First-principles data

compound & space group & system & functional & remark & result \\
\hline
Ti3SiC2 & P63/mmc & Sn migration by the vacancy mechanism, on Si's site, paired with a vacancy of Si & r²SCAN & - & Bader charge of Sn in the lowest-energy configuration -0.83 e; magnetic moment of the tin atom in the minimum-energy configuration 0 μB; ground-state relaxation volume 8.0 Å³; shortest Sn-Ti distance in the lowest-energy state 2.72 Å; shortest Sn-Si distance in the lowest-energy state 2.98 Å \\
interstitial H near the interface of HfO2/SiO2 on Si0.75Ge0.25(001) strained to Si & - & 1.4 Å into the amorphous SiO2 from interface 1, the upper (001) face of Si0.75Ge0.25 against SiO2, bonded to 2 Si at charge +1, bonded to 1 Si at charge -1 & r²SCAN & one site in one model; its rebonding leaves an atom further out short of a bond; its depth differs with its charge; the same calculation in HSE06 missed its lab check & disproportionation energy U_eff for 2 D^q → D^(q+1) + D^(q−1), q = 0 0.44 eV \\
HfC & Fm-3m & Ag migration by the vacancy mechanism, on Hf's site, paired with a vacancy of Hf & RPBE on r2SCAN geometries & not checked against measurements; an upper bound; a lower path may be missing; activation energies built on it missed their lab check & migration barrier in all three dimensions 6.19 eV; energy of the highest solute–vacancy exchange transition state above the lowest-energy solute–vacancy pair 3.07 eV \\
second saddle point on the aqueous HO2⁻ oxidation pathway of the Ge-Si bond of GeH2F-SiH3, a cluster model of SiGe & - & 3 further explicit waters, etchant at 1 mol/L, multistep oxidation; at this point: Si-O forms and Ge-O breaks & B3LYP-D4/C-PCM & the vibrations don't confirm a saddle & r(Ge–Si_leaving) 2.393 Å; imaginary-mode frequency νi (magnitude) 19 cm-1 \\